Relaxed structures from a DFT study of interstitial Zr at the 30° Shockley partial in Si (Fd-3m)

They can include metastable forms and reference structures, such as a clean host or a free molecule. Learned potentials proposed many of the starting structures, and made any amorphous part.

The defect in the dipole's cell (Si576Zr, charge +1, net moment 1 μB), relaxed in r2SCAN:
577
Lattice="20.5541 -18.8822 0.9265 19.5229 18.8822 -0.7957 0 0 15.3992" pbc="T T T"
Si 11.994 9.026 -0.316
Si 27.567 9.819 -0.261
Si 16.499 5.886 -0.151
Si 25.38 6.667 -0.168
Si 25.362 9.017 -0.182
Si 14.231 9.814 -0.208
Si 14.255 12.185 -0.195
Si 16.549 3.53 -0.082
Si 23.221 3.528 -0.057
Si 23.17 5.88 -0.119
Si 18.723 6.666 -0.121
Si 18.706 9.022 -0.141
Si 20.929 9.805 -0.134
Si 20.94 12.161 -0.11
Si 23.159 12.947 -0.133
Si 16.499 12.954 -0.124
Si 16.557 15.313 -0.058
Si 23.195 15.303 -0.071
Si 21.014 2.738 -0.039
Si 18.8 16.105 -0.027
Si 12.379 -0.414 0.142
Si 18.914 -0.4 0.084
Si 14.55 0.386 0.07
Si 21.119 0.385 0.067
Si 12.422 -2.781 0.268
Si 25.745 -2.758 0.274
Si 28.089 -6.673 0.415
Si 10.288 -6.038 0.437
Si 10.284 -3.729 0.437
Si 30.328 -5.865 0.524
Si 30.34 -3.484 0.484
Si 8.048 -6.73 0.555
Si 5.878 -2.773 0.669
Si 32.596 -2.705 0.816
Si 5.957 -0.393 0.841
Si 3.795 0.408 0.927
Si 39.546 -0.409 1.049
Si 37.352 0.396 1.091
Si 32.812 -0.352 1.228
Si 4.069 2.762 1.157
Si 6.336 3.526 1.242
Si 6.378 5.89 1.32
Si 33.112 3.608 1.43
Si 33.136 5.947 1.485
Si 8.628 6.642 1.521
Si 10.879 9.827 1.586
Si 9.186 -0.626 1.717
Si 10.951 2.691 1.682
Si 30.9 2.897 1.702
Si 13.137 5.875 1.682
Si 28.672 6.769 1.664
Si 15.358 9.028 1.729
Si 28.676 9.094 1.66
Si 13.175 3.513 1.765
Si 26.525 3.553 1.821
Si 19.839 5.88 1.814
Si 26.491 5.906 1.757
Si 15.367 6.666 1.757
Si 22.056 6.664 1.806
Si 22.036 9.017 1.789
Si 17.59 9.806 1.78
Si 24.251 9.799 1.753
Si 24.253 12.148 1.775
Si 17.61 12.165 1.802
Si 19.839 12.95 1.823
Si 17.676 2.743 1.867
Si 24.331 2.747 1.876
Si 19.893 3.526 1.875
Si 19.892 15.306 1.889
Si 22.117 16.104 1.877
Si 15.595 -0.401 2.044
Si 22.239 -0.406 2.001
Si 28.819 -0.385 1.983
Si 11.246 0.365 2.039
Si 17.799 0.391 2.006
Si 24.429 0.392 1.984
Si 17.974 -16.121 2.095
Si 20.198 -15.323 2.075
Si 20.243 -12.966 2.15
Si 20.172 -3.541 2.119
Si 15.725 -2.754 2.131
Si 22.387 -2.758 2.129
Si 15.824 -12.158 2.205
Si 22.472 -12.182 2.168
Si 15.823 -9.809 2.232
Si 22.486 -9.823 2.199
Si 18.039 -9.028 2.194
Si 24.719 -9.046 2.248
Si 18.013 -6.676 2.183
Si 24.706 -6.684 2.229
Si 13.571 -5.903 2.246
Si 20.23 -5.895 2.175
Si 13.527 -3.551 2.195
Si 26.898 -3.535 2.235
Si 26.938 -5.899 2.309
Si 9.17 -2.886 2.328
Si 29.122 -2.715 2.318
Si 30.883 0.622 2.258
Si 29.202 -9.859 2.407
Si 11.385 -9.056 2.358
Si 11.375 -6.72 2.376
Si 31.457 -6.676 2.475
Si 6.941 -5.956 2.5
Si 6.96 -3.618 2.544
Si 33.702 -5.906 2.651
Si 33.75 -3.539 2.715
Si 7.254 0.362 2.696
Si 36.019 -2.777 2.804
Si 2.732 -0.41 2.843
Si 0.548 0.397 2.883
Si 36.301 -0.423 3.014
Si 34.135 0.378 3.074
Si 7.478 2.702 3.151
Si 34.203 2.757 3.297
Si 32.028 6.719 3.428
Si 9.748 3.428 3.538
Si 9.754 5.819 3.48
Si 11.997 9.018 3.535
Si 29.789 3.725 3.593
Si 29.787 6.034 3.568
Si 11.99 6.639 3.581
Si 14.234 9.805 3.643
Si 27.568 9.839 3.604
Si 14.318 2.735 3.733
Si 27.652 2.768 3.732
Si 16.494 5.884 3.702
Si 23.171 5.887 3.734
Si 18.72 6.665 3.732
Si 25.378 6.683 3.685
Si 18.705 9.023 3.711
Si 25.361 9.032 3.673
Si 20.93 9.807 3.718
Si 14.262 12.171 3.657
Si 20.944 12.164 3.741
Si 16.502 12.946 3.73
Si 23.167 12.95 3.717
Si 21.015 2.742 3.813
Si 16.543 3.526 3.772
Si 23.219 3.535 3.793
Si 16.562 15.303 3.798
Si 23.215 15.307 3.777
Si 18.8 16.101 3.828
Si 18.937 -0.399 3.929
Si 25.515 -0.404 3.931
Si 21.132 0.389 3.915
Si 27.687 0.399 3.868
Si 21.289 -16.119 3.988
Si 16.886 -15.316 4.038
Si 23.527 -15.324 4.017
Si 19.052 -2.752 4.034
Si 12.227 -0.429 4.05
Si 14.441 0.385 3.953
Si 16.921 -12.96 4.109
Si 23.58 -12.965 4.094
Si 19.14 -12.174 4.083
Si 19.146 -9.818 4.115
Si 21.37 -9.037 4.12
Si 21.348 -6.681 4.108
Si 16.902 -5.894 4.109
Si 23.574 -5.903 4.137
Si 16.845 -3.542 4.057
Si 23.519 -3.547 4.074
Si 12.416 -2.774 4.126
Si 25.737 -2.751 4.118
Si 25.821 -12.191 4.162
Si 12.51 -9.832 4.249
Si 25.845 -9.824 4.186
Si 14.714 -9.028 4.166
Si 14.692 -6.68 4.159
Si 28.085 -9.046 4.303
Si 28.093 -6.667 4.258
Si 10.243 -5.909 4.298
Si 10.225 -3.55 4.302
Si 30.346 -3.46 4.296
Si 8.039 -6.705 4.418
Si 30.331 -5.849 4.354
Si 5.919 -2.797 4.515
Si 32.635 -2.743 4.637
Si 6.131 -0.434 4.636
Si 3.922 0.388 4.742
Si 30.934 0.617 4.728
Si 39.537 -0.414 4.926
Si 32.997 -0.41 4.96
Si 37.362 0.395 4.968
Si 4.086 2.752 5.001
Si 6.348 3.516 5.077
Si 33.14 3.611 5.246
Si 6.386 5.883 5.161
Si 33.145 5.949 5.322
Si 30.94 2.865 5.409
Si 8.632 6.64 5.366
Si 10.877 9.832 5.43
Si 10.923 2.678 5.548
Si 13.128 5.865 5.538
Si 28.684 6.744 5.515
Si 28.683 9.075 5.512
Si 13.159 3.498 5.621
Si 26.53 3.553 5.644
Si 26.493 5.906 5.601
Si 15.36 6.66 5.612
Si 15.355 9.024 5.585
Si 22.034 9.018 5.642
Si 17.589 9.804 5.634
Si 24.248 9.802 5.607
Si 24.247 12.149 5.633
Si 28.985 -0.36 5.705
Si 17.681 2.745 5.717
Si 24.336 2.746 5.722
Si 19.897 3.528 5.727
Si 19.841 5.882 5.666
Si 22.057 6.666 5.658
Si 17.611 12.164 5.657
Si 19.841 12.95 5.675
Si 19.895 15.308 5.74
Si 22.123 16.105 5.723
Si 17.823 0.393 5.837
Si 24.418 0.392 5.837
Si 17.977 -16.119 5.937
Si 20.198 -15.318 5.925
Si 15.629 -0.402 5.855
Si 22.229 -0.407 5.861
Si 20.243 -12.961 5.999
Si 15.831 -12.154 6.047
Si 22.471 -12.175 6.019
Si 22.489 -9.816 6.049
Si 18.04 -9.027 6.045
Si 18.013 -6.675 6.036
Si 20.229 -5.894 6.026
Si 13.533 -3.556 6.044
Si 20.17 -3.541 5.971
Si 15.731 -2.755 5.975
Si 22.385 -2.758 5.978
Si 11.09 0.347 5.99
Si 15.825 -9.806 6.08
Si 24.722 -9.038 6.098
Si 24.715 -6.675 6.076
Si 13.576 -5.908 6.088
Si 26.917 -3.517 6.07
Si 29.153 -2.694 6.142
Si 11.387 -9.063 6.176
Si 11.379 -6.728 6.175
Si 26.95 -5.885 6.152
Si 29.203 -9.86 6.253
Si 31.452 -6.67 6.314
Si 9.143 -2.874 6.309
Si 6.934 -5.957 6.369
Si 6.942 -3.621 6.432
Si 33.702 -5.921 6.5
Si 33.755 -3.561 6.561
Si 7.092 0.392 6.65
Si 36.015 -2.779 6.654
Si 2.776 -0.407 6.657
Si 0.581 0.395 6.718
Si 36.255 -0.419 6.868
Si 34.086 0.408 6.89
Si 9.142 -0.622 6.963
Si 7.45 2.721 7.022
Si 34.205 2.766 7.126
Si 9.746 5.827 7.334
Si 32.031 6.724 7.264
Si 9.733 3.439 7.395
Si 29.83 3.591 7.385
Si 29.825 5.937 7.387
Si 11.984 6.647 7.432
Si 11.993 9.027 7.385
Si 25.381 6.677 7.531
Si 25.361 9.024 7.522
Si 14.232 9.81 7.498
Si 27.571 9.814 7.454
Si 14.257 12.179 7.517
Si 27.8 0.423 7.607
Si 14.33 2.734 7.579
Si 27.656 2.772 7.557
Si 16.548 3.532 7.621
Si 23.228 3.531 7.642
Si 16.497 5.888 7.553
Si 23.173 5.883 7.585
Si 18.722 6.667 7.582
Si 18.705 9.023 7.564
Si 20.927 9.807 7.57
Si 20.938 12.163 7.595
Si 23.157 12.949 7.571
Si 16.499 12.953 7.583
Si 23.193 15.304 7.634
Si 25.605 -0.402 7.726
Si 21.02 2.739 7.665
Si 16.557 15.312 7.654
Si 18.8 16.105 7.679
Si 21.291 -16.119 7.834
Si 12.377 -0.413 7.844
Si 18.916 -0.4 7.792
Si 14.548 0.387 7.774
Si 21.123 0.386 7.775
Si 16.892 -15.317 7.881
Si 23.532 -15.327 7.859
Si 23.582 -12.967 7.939
Si 19.141 -12.174 7.933
Si 16.84 -3.538 7.909
Si 23.528 -3.542 7.918
Si 19.049 -2.753 7.885
Si 16.921 -12.96 7.954
Si 25.825 -12.198 8.006
Si 19.149 -9.817 7.964
Si 25.846 -9.829 8.032
Si 14.711 -9.031 8.015
Si 21.372 -9.035 7.971
Si 14.684 -6.682 8.011
Si 21.354 -6.678 7.956
Si 16.895 -5.892 7.96
Si 23.58 -5.899 7.984
Si 12.422 -2.781 7.969
Si 25.753 -2.751 7.954
Si 12.497 -9.814 8.095
Si 28.092 -6.668 8.103
Si 10.288 -6.036 8.139
Si 10.283 -3.728 8.139
Si 30.34 -3.462 8.132
Si 28.085 -9.048 8.15
Si 30.332 -5.853 8.201
Si 8.051 -6.733 8.268
Si 5.876 -2.771 8.374
Si 32.629 -2.775 8.48
Si 5.954 -0.392 8.548
Si 3.79 0.408 8.636
Si 33.016 -0.449 8.77
Si 39.542 -0.409 8.768
Si 37.345 0.394 8.818
Si 4.066 2.762 8.86
Si 6.334 3.527 8.943
Si 6.378 5.892 9.02
Si 33.153 3.597 9.087
Si 30.992 0.494 9.239
Si 33.143 5.939 9.156
Si 8.626 6.645 9.221
Si 30.959 2.83 9.268
Si 28.71 6.692 9.335
Si 10.875 9.838 9.283
Si 9.185 -0.625 9.418
Si 10.95 2.692 9.383
Si 13.135 5.877 9.383
Si 26.503 5.905 9.446
Si 15.355 9.03 9.437
Si 28.698 9.042 9.356
Si 28.866 -0.449 9.52
Si 13.173 3.514 9.465
Si 26.555 3.558 9.482
Si 19.84 5.88 9.516
Si 15.365 6.668 9.461
Si 22.057 6.664 9.507
Si 22.036 9.017 9.491
Si 17.587 9.809 9.484
Si 24.252 9.798 9.456
Si 24.253 12.147 9.478
Si 17.606 12.168 9.509
Si 19.835 12.952 9.528
Si 24.491 0.393 9.65
Si 17.678 2.742 9.568
Si 24.359 2.747 9.57
Si 19.895 3.525 9.575
Si 19.887 15.308 9.596
Si 22.112 16.105 9.581
Si 15.595 -0.403 9.746
Si 22.28 -0.405 9.695
Si 11.245 0.366 9.74
Si 17.799 0.389 9.71
Si 17.966 -16.119 9.789
Si 20.193 -15.323 9.775
Si 20.241 -12.965 9.849
Si 20.179 -3.538 9.819
Si 15.725 -2.756 9.832
Si 22.399 -2.758 9.825
Si 15.831 -12.161 9.896
Si 22.471 -12.182 9.867
Si 15.824 -9.811 9.927
Si 22.487 -9.822 9.898
Si 18.041 -9.028 9.892
Si 24.72 -9.046 9.946
Si 18.016 -6.675 9.882
Si 24.708 -6.684 9.924
Si 13.572 -5.908 9.945
Si 20.235 -5.893 9.873
Si 13.527 -3.555 9.895
Si 26.901 -3.54 9.915
Si 26.942 -5.903 10.002
Si 9.169 -2.885 10.03
Si 29.137 -2.748 9.999
Si 29.2 -9.855 10.106
Si 11.392 -9.066 10.051
Si 11.376 -6.727 10.074
Si 31.448 -6.661 10.17
Si 6.941 -5.955 10.204
Si 6.961 -3.617 10.247
Si 33.694 -5.901 10.361
Si 33.736 -3.532 10.435
Si 7.256 0.365 10.397
Si 36.002 -2.765 10.509
Si 2.722 -0.409 10.553
Si 0.534 0.397 10.601
Si 36.22 -0.402 10.732
Si 34.027 0.423 10.756
Si 7.478 2.704 10.851
Si 34.184 2.782 10.995
Si 32.068 6.71 11.118
Si 9.748 3.431 11.238
Si 9.753 5.822 11.18
Si 11.992 9.027 11.235
Si 29.836 3.677 11.276
Si 29.837 6.009 11.277
Si 11.987 6.646 11.281
Si 14.228 9.815 11.349
Si 27.578 9.815 11.291
Si 14.317 2.734 11.431
Si 27.632 2.776 11.415
Si 16.493 5.883 11.402
Si 23.178 5.882 11.43
Si 18.719 6.665 11.431
Si 25.389 6.672 11.38
Si 18.705 9.022 11.411
Si 25.367 9.023 11.37
Si 20.928 9.806 11.418
Si 14.25 12.186 11.37
Si 20.944 12.164 11.441
Si 23.166 12.95 11.417
Si 16.492 12.956 11.433
Si 27.685 0.363 11.524
Si 21.024 2.739 11.508
Si 16.542 3.525 11.471
Si 23.232 3.529 11.486
Si 16.543 15.316 11.505
Si 23.215 15.307 11.477
Si 18.785 16.104 11.531
Si 18.951 -0.4 11.624
Si 25.514 -0.447 11.633
Si 21.155 0.387 11.606
Zr 30.101 1.121 11.559
Si 21.279 -16.118 11.691
Si 16.881 -15.315 11.739
Si 23.521 -15.324 11.719
Si 19.055 -2.753 11.732
Si 12.226 -0.431 11.749
Si 14.438 0.384 11.652
Si 16.916 -12.958 11.809
Si 23.576 -12.965 11.795
Si 19.138 -12.174 11.783
Si 19.146 -9.817 11.815
Si 21.371 -9.037 11.82
Si 21.35 -6.68 11.807
Si 16.903 -5.895 11.808
Si 23.579 -5.907 11.837
Si 23.524 -3.55 11.774
Si 16.847 -3.543 11.756
Si 12.416 -2.776 11.825
Si 25.761 -2.788 11.823
Si 25.818 -12.192 11.862
Si 12.512 -9.835 11.944
Si 25.842 -9.825 11.886
Si 14.719 -9.033 11.865
Si 14.693 -6.683 11.857
Si 28.082 -9.047 12.004
Si 28.087 -6.668 11.959
Si 10.245 -5.915 11.995
Si 10.225 -3.555 12.001
Si 30.328 -3.463 12.007
Si 8.045 -6.722 12.11
Si 30.321 -5.851 12.06
Si 5.918 -2.793 12.213
Si 32.583 -2.704 12.34
Si 6.133 -0.431 12.335
Si 3.926 0.39 12.44
Si 39.49 -0.41 12.634
Si 32.755 -0.333 12.6
Si 37.297 0.398 12.689
Si 4.085 2.753 12.7
Si 6.348 3.517 12.777
Si 6.386 5.885 12.861
Si 33.17 3.64 12.977
Si 33.149 5.973 13.042
Si 8.632 6.643 13.066
Si 10.875 9.838 13.133
Si 10.923 2.678 13.246
Si 13.127 5.866 13.235
Si 28.691 6.714 13.223
Si 28.69 9.056 13.201
Si 13.158 3.499 13.318
Si 26.497 5.887 13.3
Si 15.359 6.66 13.31
Si 15.354 9.024 13.282
Si 22.036 9.015 13.338
Si 17.587 9.805 13.331
Si 24.251 9.796 13.304
Si 24.25 12.144 13.329
Si 17.683 2.742 13.412
Si 24.338 2.743 13.421
Si 30.996 2.923 13.382
Si 19.898 3.526 13.421
Si 26.539 3.531 13.365
Si 19.843 5.88 13.361
Si 22.059 6.662 13.353
Si 17.609 12.165 13.352
Si 19.839 12.951 13.372
Si 19.894 15.308 13.435
Si 22.122 16.106 13.419
Si 15.63 -0.404 13.549
Si 17.825 0.39 13.529
Si 17.956 -16.119 13.647
Si 20.184 -15.32 13.628
Si 22.245 -0.41 13.556
Si 24.443 0.392 13.555
Si 20.236 -12.963 13.701
Si 22.466 -12.177 13.72
Si 22.486 -9.817 13.749
Si 18.043 -9.025 13.746
Si 18.014 -6.673 13.736
Si 20.232 -5.894 13.726
Si 13.533 -3.559 13.742
Si 20.173 -3.54 13.67
Si 15.73 -2.757 13.672
Si 22.391 -2.762 13.68
Si 28.993 -0.397 13.652
Si 11.091 0.346 13.688
Si 15.839 -12.149 13.755
Si 15.827 -9.802 13.784
Si 24.721 -9.039 13.799
Si 24.714 -6.676 13.78
Si 13.576 -5.911 13.787
Si 26.924 -3.521 13.793
Si 11.391 -9.072 13.876
Si 11.379 -6.734 13.873
Si 26.951 -5.89 13.861
Si 29.176 -2.735 13.901
Si 29.202 -9.857 13.955
Si 31.445 -6.662 14.023
Si 9.144 -2.876 14.006
Si 31.076 0.64 14.013
Si 6.935 -5.959 14.057
Si 6.944 -3.622 14.124
Si 33.684 -5.88 14.206
Si 33.717 -3.502 14.278
Si 2.774 -0.407 14.347
Si 7.097 0.393 14.346
Si 35.989 -2.759 14.36
Si 0.579 0.396 14.404
Si 36.149 -0.395 14.588
Si 9.145 -0.623 14.66
Si 33.918 0.408 14.654
Si 7.452 2.722 14.72
Si 34.174 2.769 14.874
Si 9.747 5.827 15.033
Si 32.027 6.734 14.99
Si 9.735 3.439 15.094
Si 29.8 6.003 15.149
Si 11.985 6.646 15.131
Si 29.779 3.678 15.221
Si 14.331 2.733 15.276
Si 27.633 2.766 15.299
Si 27.734 0.412 15.439
Si 21.29 -16.119 15.532
Si 25.556 -0.41 15.487
Si 16.876 -15.326 15.6
Si 23.53 -15.327 15.558
Si 23.581 -12.968 15.638
Si 19.134 -12.178 15.637
Si 16.84 -3.538 15.608
Si 23.522 -3.547 15.625
Si 19.048 -2.753 15.583
Si 16.913 -12.966 15.666
Si 25.824 -12.199 15.706
Si 19.145 -9.821 15.666
Si 25.844 -9.831 15.734
Si 14.711 -9.027 15.719
Si 21.369 -9.038 15.672
Si 14.684 -6.679 15.712
Si 21.35 -6.681 15.657
Si 16.895 -5.891 15.66
Si 23.576 -5.903 15.688
Si 12.496 -9.806 15.803
Si 28.083 -9.051 15.854
